Calculated properties

gaseous SiMe(OH)⁻, doublet, anion of: hydroxo(methyl)silicon by ωB97X-D3(BJ) (remark: more diffuse functions might bind the anion more; the ion is at best metastable) -> Si–C separation 1.942 Å, Si–O separation 1.754 Å, angle between the Si–C and Si–O bonds 95 °
amorphous In-Ga oxide (In:Ga = 1:2), Ga atom (bonded to 6 O; 3.81 Å from the defect) at interstitial H (charge +1; as a hydroxyl; nearest metals Ga at 2.5 Å, Ga at 2.5 Å, Ga at 2.7 Å, Ga at 3.3 Å and Ga at 3.5 Å) by LAK on r2SCAN geometries (remark: such values missed their lab check; a learned potential made the glass) -> ⁷¹Ga QCC (C_Q) -25.7 MHz
Al(CH2CHCH2)(N(CH3)2)2 adsorbed on Al/Ir-terminated IrAl(110) by rev-vdW-DF2 -> ΔE_ZPE,ads 0.08 eV, q_Bader(ads) -0.04 e, ΔΦ_ads at an area of 1.79 nm² per adsorbate -0.98 eV, highest-frequency harmonic mode of the adsorbate 3047 cm⁻¹
gaseous Sn(hfac)2, hfac: hexafluoroacetylacetonato by PBE0-D3(BJ) -> permanent electric dipole moment 1.01 D, HOMO eigenvalue -8.24 eV, theoretical E_LUMO − E_HOMO 5.15 eV, vibrational zero-point energy 351.6 kJ mol⁻¹, S°_298 734 J/(mol K), wavenumber of the strongest IR-active mode in the harmonic approximation 1243 cm⁻¹
fragmentation of adsorbed Al(CH3O)(CH3)2 into Al(CH3O)(CH3) and CH3 adspecies on Al-terminated Al3Ta(110) by rev-vdW-DF2 (remark: this method puts whole depositions too far uphill) -> ΔEr (each adsorbed species calculated separately) 0.23 eV
gallium-doped TiO2 anatase (2 Ga in place of titanium and 1 vacant oxygen site in 16 formula units), lowest-energy arrangement identified, zero stress, space group P2/m, ideal anatase cell setting with a ≤ b by PBEsol on r2SCAN+rVV10 geometries (remark: this method missed its lab check; its symmetry isn't settled) -> optical dielectric constant along the a axis 6.30, optical dielectric constant along the b axis 5.95, electronic (ion-clamped) permittivity along c 5.82
pristine Cu(100), ordered monolayer of the phosphonic acid C6H7O3P (R-PO(OH)2 → RPO3* + H2, R = phenyl), 2-molecule cell, 3.94 molecules/nm² by rev-vdW-DF2 (remark: not checked against measurements) -> energy of reaction per attached molecule starting from the unfunctionalised substrate and the gas (negative if downhill) -1.59 eV, ΔE_rxn per unit area (vs uncoated surface + gas, negative if exothermic) -6.3 eV/nm², work function of the unfunctionalized surface 4.82 eV
amorphous SiO2 with 4.1 OH per nm², reaction [C2H3O2]* + CoCp2 → C5H5* + [C2H3O2]Co(C5H5) (CoCp2 = bis(cyclopentadienyl)cobalt) at a full inhibitor layer of acetic acid (bound by AcOH + OH* → C2H3O2* + H2O; 3.4 per nm²), 1.45 nm² cell, gas at 10 Pa by transition-state theory on r2SCAN+rVV10 (remark: not checked against measurements; a higher saddle may lie on the way; from a constrained structure, not a true saddle; one patch of a glass that a learned potential made; the slab has a lower form; with estimated vibrations) -> log10 of the prefactor of the reaction from the adsorbed state in s⁻¹ at 250 °C 10.9, log10 k_fwd (k_fwd in s⁻¹, adsorbed reactant) at 250 °C -3.6
silicon (100)-(2×1) surface in which every dimer carries one OH group and one hydrogen atom (OH always on the same side of the row), inhibitor layer of butanethiol (bound by BuSH + OH* → C4H9S* + H2O), simulation cell cross-section 1.18 nm² by ωB97M-V//r2SCAN+rVV10 (remark: r2SCAN+rVV10 missed its lab check on layers' densities and losses; this layer may not form) -> maximum coverage before sites run out or added molecules gain over 0.5 eV less than the first 3.4 molecules per nm²
InGaZnO4 (amorphous, quench rate = 270 K/ps), O atom (bonded to 2 In and 1 Zn; 3.26 Å from the defect) at an O vacancy holding one H (charge +1; as H on metal; the missing O was bonded to 1 In and 3 Zn; nearest metals Zn at 1.9 Å, Zn at 1.9 Å, Zn at 2.3 Å, In at 2.4 Å and Ga at 3.6 Å) by LAK on r2SCAN geometries (remark: such values missed their lab check; a learned potential made the glass) -> C_Q (e²qQ/h) of ¹⁷O 4.91 MHz
rutile O2Sn (No. 136), substitutional Nb on the Sn site, defects of charge +1 at 1 × 10²⁰ cm⁻³, no scattering by free electrons or holes by HSE06 (partly with r2SCAN force constants) + T-matrix and Boltzmann transport (remark: the same calculation in r2SCAN missed its lab check on dopants that give free carriers; the defect's scattering is probably a little low; the change in the bonds probably reaches beyond the atoms calculated) -> mean defect scattering rate of 1.5 THz phonons 0.34 ns⁻¹, mean defect scattering rate of 2 THz phonons 1.8 ns⁻¹, mean defect scattering rate of 3 THz phonons 41 ns⁻¹, mean defect scattering rate of 4 THz phonons 33 ns⁻¹, mean defect scattering rate of 6 THz phonons 27 ns⁻¹, mean defect scattering rate of 8 THz phonons 65 ns⁻¹
La2Li2Si3 (No. 63), r²SCAN meta-GGA geometry, axes labelled b, c, a from longest to shortest by r2SCAN + SOC -> resistivity–mean free path product for transport along a, constant-λ approximation 69.3 ×10⁻¹⁶ Ω m², ρ₀λ product along b (constant mean free path approximation) 164 ×10⁻¹⁶ Ω m², ρλ along the c axis at constant λ 67.2 ×10⁻¹⁶ Ω m², constant-mean-free-path ρλ (harmonic mean over the three principal axes) 84.7 ×10⁻¹⁶ Ω m²